With DD-PBE0 on HSE06 geometries, we obtain for interstitial Na in alpha-quartz SiO2 (P3221) (charge 0, spin 1/2, about C1 symmetry, nucleus: O with 2 Si at 1.60 to 1.61 Å, 3.75 Å from the atom with the most spin) (remark: this charge is never the stable one) a ¹⁷O A_iso of -10.2 MHz, an anisotropic ¹⁷O hyperfine coupling constant b (A∥ = a + 2b) of -1.00 MHz, a nuclear quadrupole coupling constant of ¹⁷O of -5.57 MHz and a spin density integrated over the atom's Voronoi cell of 0.026 electrons. Calculations on N on O's site next to interstitial H in α-Al2O3 (R-3c) (charge -1, spin 1/2, about C1 symmetry, nucleus: O with 4 Al at 1.86 to 1.97 Å and 1 H at 2.02 Å, 2.02 Å from the atom with the most spin) with HSE06 (remark: this charge is never the stable one) yield a ¹⁷O A_iso of -41.5 MHz, an anisotropic ¹⁷O hyperfine coupling constant b (A∥ = a + 2b) of -9.35 MHz, a nuclear quadrupole coupling constant of ¹⁷O of 2.24 MHz, a nuclear quadrupole coupling asymmetry η of 0.50, a spin density integrated over the atom's Voronoi cell of 0.051 electrons and an integrated s spin density inside the atomic PAW sphere of 0.005 electrons. With r²SCAN on HSE06 geometries, we obtain for a substitutional nitrogen impurity at the oxygen site in m-hafnium(IV) oxide (charge 0, spin 1/2, on the O site with 3 Hf at a mean 2.08 Å, about C1 symmetry, nucleus: O with 3 Hf at 2.05 to 2.13 Å, 2.79 Å from the atom with the most spin) (remark: this charge is never the stable one; in a test radical the isotropic part was over 25% off the all-electron value) a ¹⁷O A_iso of -8.66 MHz and an anisotropic ¹⁷O hyperfine coupling constant b (A∥ = a + 2b) of -5.32 MHz.